[optB88-vdW] HgInAlTe4 (mercury indium aluminum telluride) in I-4: Debye temperature derived from elastic moduli = 168.4 K